DFT results

compound  space group  case  method  remark  result
hexagonal La$_2$O$_3$ with a bare (0001) surface  -  surface O atom (bonded to 3 La, and to Si of the adsorbate; 0.4 Å above the adsorbate-free surface's top heavy atom) beside reacted SiMe3Cl (split into C3H9Si (on O) and Cl (on La)), at a coverage of 0.83/nm²  HSE06 ΔSCF on r2SCAN+rVV10 geometries  its lab check passed, but had no case like this; the substrate's O line converged slowly; other products may be lower; a little less sure, as it converged slowly  core-level O 1s binding-energy shift (relative to the substrate's own line) 2.16 eV
a-Al$_2$O$_3$/a-SiO$_2$ stack  -  O atom (bonded to 3 Al at 1.78 to 1.88 Å; 2.6 Å from the defect's centre; 5.4 Å into the amorphous Al2O3 from the interface) at an O vacancy (charge -2; 5.2 Å into the amorphous Al2O3 from the interface) in a stack  PBEsol ΔSCF on HSE06 geometries  atoms' shifts narrowly missed their lab check; one small model of the interface  core-level O 1s binding-energy shift (relative to the mean line inside the amorphous Al2O3 without the defect) -0.78 eV; initial-state part of the O 1s shift (relative to the mean line inside the amorphous Al2O3 without the defect) -0.43 eV; final-state (screening) part of the O 1s shift (relative to the mean line inside the amorphous Al2O3 without the defect) -0.35 eV
zircon-type hafnium orthosilicate  -  P–Ti complex (P$_{Si}$–Ti$_{Hf}$), charge +1, atom: O with 1 P at 1.53 Å, 1 Hf at 2.18 Å and 1 Ti at 2.43 Å, 1.5 Å from the defect  r2SCAN ΔSCF  such values missed their lab check  core-level O 1s binding-energy shift (relative to the perfect crystal) 1.10 eV; initial-state part of the O 1s shift (relative to the perfect crystal) 1.06 eV; final-state (screening) part of the O 1s shift (relative to the perfect crystal) 0.04 eV
amorphous In-Ga-O with In:Ga = 1:1  -  O atom (neighbours Ga at 1.83 Å (which has 4 O), Ga at 1.92 Å (4 O), Ga at 1.96 Å (3 O); 3.3 Å from the defect) at an O vacancy (charge 0; the missing O was bonded to 3 In and 1 Ga; nearest metals Ga at 1.6 Å, In at 2.1 Å, In at 2.6 Å, In at 2.6 Å and Ga at 3.6 Å)  HSE06 ΔSCF on r2SCAN geometries  not checked against measurements; a learned potential made the glass  core-level O 1s binding-energy shift (relative to its element's mean in the defect-free film) 0.80 eV
bare NiSi (010) substrate (Pnma axes, b < a, c)  -  O atom (bonded to C and Al, and to Si of the surface) of intact adsorbed AlMe2(OiPr), at a coverage of 0.44/nm²  r2SCAN ΔSCF on r2SCAN+rVV10 geometries  not checked against measurements; the thin slab distorts; the surface is metastable, as it has a lower form; at best metastable, as a reacted form is lower  core-level O 1s binding-energy shift (relative to O bonded to C and Al in gaseous AlMe2(OiPr), after adding the adsorbate-free surface's work function) 0.51 eV; initial-state part of the O 1s shift (relative to O bonded to C and Al in gaseous AlMe2(OiPr), after adding the adsorbate-free surface's work function) 2.90 eV; final-state (screening) part of the O 1s shift (relative to O bonded to C and Al in gaseous AlMe2(OiPr), after adding the adsorbate-free surface's work function) -2.39 eV
bare zinc-blende ZnS(110)  -  O atom (bonded to Mo, and to Zn of the surface; one of 2 alike) of intact adsorbed MoO2Cl2, at a coverage of 0.82/nm²  r2SCAN ΔSCF on r2SCAN+rVV10 geometries  not checked against measurements; less sure, as electrons probably drifted into a level that the hole pulls down  core-level O 1s binding-energy shift (relative to O bonded to Mo in gaseous MoO2Cl2) -1.67 eV; final-state (screening) part of the O 1s shift (relative to O bonded to Mo in gaseous MoO2Cl2) -2.16 eV
amorphous In-Ga-Zn-O (In:Ga:Zn = 2:1:3)  -  O atom (neighbours Ga at 1.90 Å (which has 4 O), Zn at 2.04 Å (4 O), Zn at 2.19 Å (4 O), In at 2.21 Å (5 O); 2.19 Å from the defect) at an O vacancy (charge 0; the missing O was bonded to 3 In and 1 Zn; nearest metals In at 2.2 Å, In at 2.3 Å, Zn at 2.4 Å, Zn at 3.2 Å and Zn at 3.2 Å)  LAK ΔSCF on r2SCAN geometries  not checked against measurements; a learned potential made the glass; it may ionize in a larger cell; includes a lasting rearrangement of the glass  core-level O 1s binding-energy shift (relative to its element's mean in the defect-free film) 0.49 eV
α-cristobalite SiO$_2$ (101) with a trimethylsiloxy grafting density of 2.4 nm⁻² and a surface OH density of 2.4 nm⁻²  -  O atom (in a molecule with no bond to the surface; bonded to H and C; donating an H bond to O) of intact adsorbed CF3COOH, at a coverage of 0.61/nm²  PBEsol ΔSCF on r2SCAN+rVV10 geometries  not checked against measurements; one of several forms of this termination; at best metastable, as a reacted form is lower  core-level O 1s binding-energy shift (relative to O bonded to H and C in gaseous CF3COOH) -2.13 eV
a-ZrO$_2$/a-Al$_2$O$_3$ stack  -  O atom (bonded to 1 Al at 1.86 Å and 2 Zr at 2.09 to 2.14 Å; 2.3 Å from the defect's centre; 0.1 Å into the amorphous ZrO2 from the interface) at an O vacancy (charge +2; 1.8 Å into the amorphous ZrO2 from the interface) in a stack  r2SCAN ΔSCF on HSE06 geometries  atoms' shifts narrowly missed their lab check; one small model of the interface; includes a wider rearrangement of the stack  core-level O 1s binding-energy shift (relative to the same atom without the defect) 0.80 eV
amorphous In-Zn-O with In:Zn = 2:1  -  O atom (neighbours Zn at 2.06 Å (which has 4 O), In at 2.14 Å (6 O), In at 2.28 Å (6 O), In at 2.28 Å (6 O); 2.49 Å from the defect) at interstitial H (charge -1; as H on metal; nearest metals Zn at 1.7 Å, In at 1.9 Å, In at 2.7 Å, In at 3.1 Å and In at 3.2 Å)  HSE06 ΔSCF on r2SCAN geometries  not checked against measurements; a learned potential made the glass; usually not the lowest form at this charge; without the cell's charged background, about 0.2 eV higher per unit of positive charge  core-level O 1s binding-energy shift (relative to its element's mean in the defect-free film) -0.74 eV
c-boron nitride  -  Be–O complex (Be$_{B}$–O$_{N}$), charge 0, atom: O with 3 B at 1.60 Å and 1 Be at 1.70 Å, part of the defect  r2SCAN ΔSCF  such values missed their lab check  core-level O 1s binding-energy shift (relative to O on N's site at charge +1) -0.88 eV; initial-state part of the O 1s shift (relative to O on N's site at charge +1) -1.16 eV; final-state (screening) part of the O 1s shift (relative to O on N's site at charge +1) 0.28 eV
monoclinic ZrO2  P21/c  F on O's site next to Sr on Zr's site, charge -1, on the O site with 3 Zr at 2.05 to 2.16 Å, atom: O with 2 Zr at 1.95 to 2.05 Å and 1 Sr at 2.28 Å, 2.3 Å from the defect  r2SCAN ΔSCF  such values missed their lab check  core-level O 1s binding-energy shift (relative to the same site in the perfect crystal) -0.58 eV; core-level O 1s binding-energy shift (relative to the mean over O's sites in the perfect crystal) -0.81 eV; initial-state part of the O 1s shift (relative to the same site in the perfect crystal) -0.65 eV; final-state (screening) part of the O 1s shift (relative to the same site in the perfect crystal) 0.07 eV
a-Al$_2$O$_3$/a-InGa$_3$Zn$_2$O$_8$ stack  -  O atom (bonded to 3 Al at 1.77 to 1.84 Å; 3.1 Å from the defect's centre; 3.4 Å into the amorphous Al2O3 from the interface) at an O vacancy (charge 0; 1.2 Å into the amorphous Al2O3 from the interface) in a stack  PBEsol ΔSCF on HSE06 geometries  atoms' shifts narrowly missed their lab check; one small model of the interface; includes a wider rearrangement of the stack; atoms move off their sites  core-level O 1s binding-energy shift (relative to the same atom without the defect) 0.35 eV; initial-state part of the O 1s shift (relative to the same atom without the defect) 0.39 eV; final-state (screening) part of the O 1s shift (relative to the same atom without the defect) -0.04 eV
amorphous In-Ga-Zn oxide (In:Ga:Zn = 5:1:6)  -  O atom (neighbours Zn at 2.02 Å (which has 4 O), Ga at 2.07 Å (5 O), Zn at 2.10 Å (4 O), In at 2.21 Å (5 O); 3.83 Å from the defect) at an O vacancy (charge +2; the missing O was bonded to 4 Zn; nearest metals Zn at 2.0 Å, Zn at 2.1 Å, Zn at 2.1 Å, Zn at 2.3 Å and Ga at 3.3 Å)  r2SCAN ΔSCF  not checked against measurements; a learned potential made the glass; without the cell's charged background, about 0.2 eV higher per unit of positive charge  core-level O 1s binding-energy shift (relative to its element's mean in the defect-free film) 0.16 eV
amorphous InGaZnO4 of low density (4.75 g/cm³)  -  O atom (neighbours Ga at 1.83 Å (which has 4 O), Zn at 1.88 Å (4 O), In at 2.26 Å (5 O); 3.76 Å from the defect) at an O vacancy holding two H (charge 0; as two H on metals; the missing O was bonded to 1 In and 3 Zn; nearest metals Zn at 1.8 Å, In at 1.9 Å, Zn at 2.0 Å, Zn at 3.2 Å and Zn at 3.2 Å)  HSE06 ΔSCF on r2SCAN geometries  not checked against measurements; a learned potential made the glass; includes a lasting rearrangement of the glass  core-level O 1s binding-energy shift (relative to its element's mean in the defect-free film) -0.89 eV
amorphous SiO2 between TaN(001) electrodes with 4.0 more O per nm²  -  O atom (bonded to 1 Si at 1.64 Å and 1 Ta at 1.91 Å with an angle of 134°; 2.5 Å from the defect's centre; 2.0 Å into the amorphous SiO2 from the electrode's outer plane) at an O vacancy (3.9 Å into the amorphous SiO2 from the electrode's outer plane) in a stack  r2SCAN ΔSCF  atoms' shifts narrowly missed their lab check; one small model of the interface; the shift's zero is unsure by a few tenths of an eV  core-level O 1s binding-energy shift (relative to the mean line 3 to 5.5 Å from the metal in the amorphous SiO2 without the defect) -1.38 eV
amorphous Ga-Zn-O with Ga:Zn = 2:1  -  O atom (neighbours Ga at 1.86 Å (which has 4 O), Zn at 1.95 Å (3 O), Zn at 2.10 Å (4 O), Zn at 2.13 Å (4 O); 2.48 Å from the defect) at an O vacancy holding one H (charge +1; as H on metal; the missing O was bonded to 2 Ga and 1 Zn; nearest metals Zn at 1.9 Å, Ga at 2.0 Å, Ga at 2.5 Å, Ga at 3.1 Å and Ga at 3.2 Å)  LAK ΔSCF on r2SCAN geometries  not checked against measurements; a learned potential made the glass; without the cell's charged background, about 0.2 eV higher per unit of positive charge  core-level O 1s binding-energy shift (relative to its element's mean in the defect-free film) 0.54 eV
SiO$_2$/GaN (polar faces)  -  added O atom (bonded to 3 Ga at 1.88 to 1.89 Å; 1.1 Å into the GaN from the interface at the N face (000-1) of GaN) at an N dangling bond (backed by three Ga) with O in place of the N (charge 0; 1.1 Å into the GaN from the interface at the N face (000-1) of GaN) in a stack  PBEsol ΔSCF on HSE06 geometries  atoms' shifts narrowly missed their lab check; one small model of the interface; includes this model's interface dipole  core-level O 1s binding-energy shift (relative to the mean line inside the amorphous SiO2 without the defect) -0.54 eV; initial-state part of the O 1s shift (relative to the mean line inside the amorphous SiO2 without the defect) 1.09 eV; final-state (screening) part of the O 1s shift (relative to the mean line inside the amorphous SiO2 without the defect) -1.63 eV
amorphous In-Ga-Zn-O (In:Ga:Zn = 10:1:1)  -  O atom (neighbours Zn at 1.96 Å (which has 5 O), In at 2.11 Å (6 O), In at 2.13 Å (3 O); 3.06 Å from the defect) at an O vacancy with one H 3.6 Å away (charge -1; as H on metal; the missing O was bonded to 3 In and 1 Zn; the metals nearest to the vacant site are In at 1.7 Å, In at 2.0 Å, In at 2.3 Å, In at 3.5 Å and In at 3.9 Å)  HSE06 ΔSCF on r2SCAN geometries  not checked against measurements; a learned potential made the glass; it may ionize in a larger cell; metals trap two of the electrons, and in HSE06 such forms are almost never as stable as charge +1; without the cell's charged background, about 0.2 eV higher per unit of positive charge  core-level O 1s binding-energy shift (relative to its element's mean in the defect-free film) -0.39 eV
amorphous Ga-Zn oxide (Ga:Zn = 1:1)  -  O atom (of a hydroxyl; neighbours Ga at 1.85 Å (which has 4 O), Zn at 1.97 Å (4 O); H at 0.971 Å; 0.97 Å from the defect) at interstitial H (charge +1; as a hydroxyl; nearest metals Ga at 2.4 Å, Zn at 2.6 Å, Ga at 2.7 Å, Zn at 2.9 Å and Ga at 3.1 Å)  HSE06 ΔSCF on r2SCAN geometries  a learned potential made the glass; without the cell's charged background, about 0.2 eV higher per unit of positive charge  core-level O 1s binding-energy shift (relative to its element's mean in the defect-free film) 1.64 eV
aminated (001) surface of monoclinic HfO$_2$ with 3.8 bridging NH$_2$ and 3.8 bridging OH groups per nm²  -  O atom (in CHO2; bonded to C, and to Hf of the surface) of reacted HCOOH (split into CHO2 (on Hf) and H (on N)), at a coverage of 0.95/nm²  HSE06 ΔSCF on r2SCAN+rVV10 geometries  not checked against measurements; the surface is metastable, as it has a lower form; other products may be lower  core-level O 1s binding-energy shift (relative to O bonded to C in gaseous HCOOH) -1.79 eV
amorphous HfO2 on amorphous InGaZnO4  -  O atom (bonded to 1 H at 0.97 Å, 1 Zn at 2.04 Å and 2 In at 2.12 to 2.32 Å; bonded to the added H; 5.4 Å into the amorphous InGaZnO4 from the interface) at interstitial H (charge +1; 5.8 Å into the amorphous InGaZnO4 from the interface) in a stack  HSE06 ΔSCF  atoms' shifts narrowly missed their lab check; one small model of the interface  core-level O 1s binding-energy shift (relative to the same atom without the defect) 2.70 eV
clean (0001) surface of ruthenium  -  O atom (bonded to C and Ru, and to Ru of the surface; O-C 1.39 Å, O-Ru 2.08 Å, O-surface Ru 2.04 Å) of intact adsorbed Ru(acac)3, at a coverage of 0.63/nm²  r2SCAN ΔSCF on r2SCAN+rVV10 geometries  not checked against measurements; partly dissociated, with a bond stretched by over 18%  core-level O 1s binding-energy shift (relative to O bonded to 2 H in gaseous H2O, after adding the adsorbate-free surface's work function) -3.68 eV; initial-state part of the O 1s shift (relative to O bonded to 2 H in gaseous H2O, after adding the adsorbate-free surface's work function) 1.84 eV; final-state (screening) part of the O 1s shift (relative to O bonded to 2 H in gaseous H2O, after adding the adsorbate-free surface's work function) -5.52 eV
sinoite (disilicon dinitride oxide)  -  Al–O complex (Al$_{Si}$–O$_{N}$), charge 0, atom: O with 2 Si at 1.72 to 1.73 Å and 1 Al at 1.88 Å, part of the defect  PBEsol ΔSCF on r2SCAN geometries  such values missed their lab check  core-level O 1s binding-energy shift (relative to the perfect crystal) 1.68 eV
amorphous Ga-Zn-O with Ga:Zn = 5:1  -  O atom (of a hydroxyl; neighbours Ga at 1.90 Å (which has 3 O), Ga at 1.97 Å (5 O); H at 0.968 Å; 0.97 Å from the defect) at interstitial H (charge -1; as a hydroxyl; nearest metals Ga at 2.4 Å, Ga at 2.5 Å, Zn at 2.8 Å, Ga at 2.9 Å and Ga at 3.0 Å)  r2SCAN ΔSCF  a learned potential made the glass; metals trap two of the electrons; includes a lasting rearrangement of the glass; without the cell's charged background, about 0.2 eV higher per unit of positive charge  core-level O 1s binding-energy shift (relative to its element's mean in the defect-free film) 0.88 eV
amorphous In-Ga-O with In:Ga = 1:2  -  O atom (neighbours Ga at 1.92 Å (which has 4 O), Ga at 1.95 Å (4 O), Ga at 2.03 Å (5 O), In at 2.59 Å (6 O); 3.77 Å from the defect) at interstitial H (charge -1; as H on metal; nearest metals Ga at 1.5 Å, In at 2.7 Å, Ga at 2.8 Å, Ga at 3.5 Å and Ga at 3.6 Å)  HSE06 ΔSCF on r2SCAN geometries  not checked against measurements; a learned potential made the glass; usually not the lowest form at this charge; includes a lasting rearrangement of the glass; without the cell's charged background, about 0.2 eV higher per unit of positive charge  core-level O 1s binding-energy shift (relative to its element's mean in the defect-free film) 0.79 eV
amorphous Al2O3 on amorphous InGaZn4O7  -  O atom (bonded to 3 Al at 1.73 to 1.89 Å; 3.0 Å from the defect's centre; 3.8 Å into the amorphous Al2O3 from the interface) at an O vacancy with 2 N in place of 2 O beside it (charge +3; spin moment 1 μB; 0.8 Å into the amorphous Al2O3 from the interface) in a stack  r2SCAN ΔSCF on HSE06 geometries  atoms' shifts narrowly missed their lab check; one small model of the interface; the mean of any spin-split line; includes a wider rearrangement of the stack; atoms move off their sites  core-level O 1s binding-energy shift (relative to the same atom without the defect) 1.46 eV
OH-terminated β-Ga$_2$O$_3$(010) with 5.8 terminal and 5.8 bridging hydroxyls per nm²  -  O atom (in C5H7O2; bonded to C, and to Ga of the surface; accepting an H bond from O) of reacted acetylacetone (enol) (split into C5H7O2 (on Ga) and H (on O)), at a coverage of 0.73/nm²  PBEsol ΔSCF on r2SCAN+rVV10 geometries  not checked against measurements; other products may be lower  core-level O 1s binding-energy shift (relative to O bonded to C in gaseous Hacac) -0.71 eV
TiN(001)/a-Al$_2$O$_3$/TiN(001) MIM structure  -  O atom (bonded to 3 Al at 1.77 to 1.88 Å; 2.4 Å from the defect's centre; 3.7 Å into the amorphous Al2O3 from the electrode's outer plane) at an O vacancy (2.2 Å into the amorphous Al2O3 from the electrode's outer plane) in a stack  r2SCAN ΔSCF  atoms' shifts narrowly missed their lab check; one small model of the interface; the stack has a lower, rebuilt form  core-level O 1s binding-energy shift (relative to the same atom without the defect) -0.11 eV
a-SiO$_2$/a-InGaZnO$_4$ stack  -  O atom (bonded to 1 S at 1.53 Å and 1 Ga at 1.92 Å with an angle of 131°; bonded to the added S; 3.4 Å into the amorphous InGaZnO4 from the interface) at an O vacancy with added S (charge +6; 2.8 Å into the amorphous InGaZnO4 from the interface) in a stack  HSE06 ΔSCF  atoms' shifts narrowly missed their lab check; one small model of the interface; includes a wider rearrangement of the stack; an unsure alignment; atoms move off their sites; the passivant doesn't stay bonded at the defect  core-level O 1s binding-energy shift (relative to the same atom without the defect) 2.48 eV
cubic yttria  -  Al–O complex (Al$_{Y}$–O$_{i}$), charge +2, on the Y site with 6 O at 2.25 to 2.33 Å, atom: O with 2 O at 1.46 to 1.47 Å and 1 Al at 1.93 Å, part of the defect  r2SCAN ΔSCF  such values missed their lab check; less sure, as charge may have moved towards the hole  core-level O 1s binding-energy shift (relative to the perfect crystal) 6.58 eV; final-state (screening) part of the O 1s shift (relative to the perfect crystal) -0.18 eV
bare (0001) face of beta-Si$_3$N$_4$  -  O atom (bonded to C and Ti; one of 2 alike) of intact adsorbed Ti(OiPr)4, at a coverage of 0.67/nm²  HSE06 ΔSCF on r2SCAN+rVV10 geometries  not checked against measurements; the surface is metastable, as it has a lower form  core-level O 1s binding-energy shift (relative to O bonded to C and Ti in gaseous Ti(OiPr)4) 0.71 eV